Calculated properties

formula	space group	functional	result
W2Mn3Si	P63/mmc	DFT-r2SCAN	sizes of spin moments (with spin-orbit coupling, Mn) 1.90 μB
Hf2Mn3Ge	No. 194	DFT-r2SCAN	sizes of spin moments (with spin-orbit coupling, Hf) 0.34 μB; sizes of spin moments (with spin-orbit coupling, Mn) 3.13 μB
BiMgRuO6	No. 163	DFT-r2SCAN	sizes of spin moments (with spin-orbit coupling, Ru) 1.37 μB
Ca2NiPt4Si3	No. 115	DFT-r2SCAN	sizes of spin moments (with spin-orbit coupling, Ni) 0.19 μB; net spin moment (with spin-orbit coupling) 0.22 μB per formula unit